{"compound": "MgO", "space_group": "Fm-3m", "method": "DFT (LDA)", "energy of formation [eV per atom]": -3.13, "measured": "formation enthalpy -601.7 kJ/mol (periclase, 298 K, coarse crystals)"}
{"compound": "Ni6GeSi2", "space_group": "P-62m, #189", "method": "DFT (LDA)", "remark": "doubtful: it includes the strain energy of another functional's geometry", "energy of formation [eV per atom]": -0.51}